r2SCAN+D3(BJ) predicts that SiO2 [P6222] has an energy relative to the P6322 structure of -11.76 meV/atom.